DFT results

When orthorhombic Ag4Cu(001) surface (Cmcm) (t_film = 8.0 Å) is calculated with PBEsol (remark: doubtful: the k-mesh, or the interpolation on it, may be too coarse), the DOS near EF (about ±0.2 eV) is 0.310 states/eV per atom.

We ran HSE06 on tetragonal Y2Ag2Sn(100) surface (P4/mbm) (t_film = 15.2 Å) and found that its calculated band gap is 0.00 eV.

When tetragonal Mn4VFeAl2 (P4/mmm) is calculated with PBEsol (remark: doubtful: the cell and its end members may not have kept one structure), the energy of mixing ΔE_mix (reference states: Mn2FeAl and Mn2VAl, both in space group Fm-3m) is -23.34 meV atom⁻¹.

When tetragonal LaY3Ga4 (P4/mmm) is calculated with PBEsol, the DOS near EF (about ±0.4 eV) is 0.511 states/eV per atom.

We ran HSE06 on monoclinic Sn3GeSi2 (Cm) and found that its calculated widest gap in the density of states around EF is 0.635 eV and its calculated electronic gap between occupied and empty levels is 0.635 eV.

We ran HISS on a 2D sheet of monoclinic InSbS3 (C2/m) (layer count 1) and found that its ionization potential (IP) is 6.52 eV.

We ran r2SCAN on Sb substituting for Te in orthorhombic Cu2CdSiS2Te2 (Fmm2) (substituted fraction x = 1/8) and found that its substitution energy E_sub is 1.02 eV.

When Ag2In4BiSbTe4 (C222) is calculated with PET-OMat-S (machine-learned potential), the incompressibility is 34 GPa.

We ran BEEF-vdW on the neutral Pd vacancy in cubic RhPd3 (Pm-3m) (32-atom host supercell) and found that its DOS near EF (about ±0.4 eV) is 1.795 states/eV per atom.

We ran vdW-DF on rhombohedral Ti2Pd2Sn (R-3m) and found that its net spin moment is 0.34 Bohr magnetons per atom.

When tetragonal Sn5Ge11 (P-4m2) is calculated with AM05, the calculated electronic gap between occupied and empty levels is 0.000 eV.

We ran r2SCAN on tetragonal Pt4Ag(110) surface (I4/m) (t_film = 13.3 Å) and found that its mean nearest-neighbour distance is 2.691 Å, its slab thickness between the outermost nuclei is 12.14 Å and its smallest interatomic separation is 2.633 Å.

We ran HSE06+D3 on Te substituting for Br in monoclinic ZrSe2Br2 (C2/m) (substituted fraction x = 1/12) and found that its calculated widest gap in the density of states around EF is 1.214 eV, its calculated electronic gap between occupied and empty levels is 1.214 eV, its total magnetic moment per cell is 1 μB and its maximum atom-resolved spin moment is 0.558 μB.

We ran HSE06 on the (11-20) surface plane of hexagonal ruthenium(VI) oxide (RuO3) (P6322) (t_film = 11.8 Å) and found that its DOS near EF (about ±0.2 eV) is 0.299 states/eV per atom.

When Cd4TeSe3 (P-43m) is calculated with PBEsol, the V/N is 29.4 Å^3/atom.

When the (010) surface of SrAuGa2Sn (Imm2) (9.3 Å film) is calculated with r2SCAN, the mean nearest-neighbour distance is 2.762 Å, the slab thickness between the outermost nuclei is 7.351 Å and the smallest interatomic separation is 2.511 Å.